We ran r²SCAN on Tm2In (P6_3/mmc, no. 194) (remark: 4f moments left out; the magnetic order is undecided) and found that its site magnetic moment (max.) is 0.21 Bohr magnetons, its magnetic polarization J is 0.09 T, its Fermi-level spin polarization magnitude is 51 % and its energy gain of the FM state over the most stable alternative spin configuration is 3 meV per magnetic atom.
When Co5H (P-3m1, no. 164) is calculated with r²SCAN, the site magnetic moment (max.) is 1.99 Bohr magnetons, the magnetic polarization J is 1.84 T, the Fermi-level spin polarization magnitude is 72 % and the energy gain of the FM state over the most stable alternative spin configuration is 24 meV per magnetic atom.